Q: What does ωB97X-D3(BJ) give for the protonolysis reaction VOCl3(g) + HI(g) → VOCl2I(g) + HCl(g)?
A: The bond length r(V–Cl) (reactant 1, reacting bond) is 2.12 Å, the Mayer bond index for the V-Cl bond that reacts in the first reactant is 1.12, the atomic charge of V in the first reactant from Hirshfeld population analysis is 0.45 e, the r(H-I) for the reacting bond of reactant 2 is 1.61 Å and the MBO(H–I) for the reacting bond in the second reactant is 0.99.